Calculated properties

Formula & Symmetry & System & Theory & Remark & Result \\
\hline
ruthenium & P6$_3$/mmc & under a constant hydrostatic pressure of 8 GPa, in shear on (0001) along [1-100], other stresses relaxed, stress and strain counted from the hydrostatic state & DFT (PBEsol) & not checked against measurements & ideal shear strength (first peak of the true stress) 19.9 GPa; engineering shear strain at the peak stress 12.2 % \\
4H-silicon carbide & P6$_3$mc & N-vacancy pair (N$_{C}$–Va$_{C}$), 4H polytype, charge 0, spin 1/2, on the hexagonal site of C and the quasi-cubic site of C, about Cs symmetry, nucleus: C with 4 Si at 1.87 to 2.01 Å, 3.43 Å from the atom with the most spin, mean of 2 alike & r2SCAN on HSE06 geometries & in a test radical the isotropic part was over 25% off the all-electron value & isotropic ¹³C hyperfine coupling a 38.7 MHz; axial ¹³C hyperfine coupling b (A∥ = a + 2b) 4.60 MHz \\
wurtzite Al0.75Sc0.25N with Ga on 8.33% of the cation sites & - & (0001) film at +3% biaxial strain, one quasi-random Al32Sc12Ga4N48 cell, single domain & r2SCAN+rVV10 & this method missed its lab check & piezoelectric constant d33,f of a clamped film (along its normal) 16.51 pm/V \\
F interstitial solute at the Sigma 3 (112) symmetric tilt grain boundary with [1$\bar{1}$0] tilt axis in CsCl-type IrAl & - & one solute atom per 0.88 nm² & RPBE & not checked against measurements & Rice-Wang change in the work of separation per solute atom (negative if embrittling) (solute at its most stable site on either fracture surface) -3.79 eV \\
tungsten & Im$\bar{3}$m & freestanding 0.22-nm-thick (110)-oriented thin film, 1 atomic layer & RPBE on rescaled r2SCAN geometries & not checked against measurements & excess energy over the bulk crystal (0 K) 3.204 eV/atom; excess energy per nominal surface area (0 K) 3.55 J/m² \\
zinc-blende indium antimonide & - & S-on-Sb substitution (S$_{Sb}$) & DD-RSH-CAM & a further charge may be stable; this method missed its lab check & highest stable charge 1 e; lowest stable charge 0.00 e \\
Cl-terminated Si(100)-(2×1), one Cl per dimer atom & - & etch step (*Si)2(*SiCl)SiCl + H(g) → (*Si)2SiHCl + *SiCl• (H• breaking the Si-Si dimer bond), 1.18 nm² cell & rev-vdW-DF2//r2SCAN+rVV10 & not checked against measurements & adsorption energy before reaction (negative if bound) -0.07 eV; reaction energy (from the separated reactants to the product) -1.34 eV \\
dissociation of TeF$_6$ into TeF$_5$ and F in the gas phase & - & - & PBE0-D3(BJ)//ωB97X-D3(BJ) & not checked against measurements & bond dissociation energy at 0 K 4.02 eV \\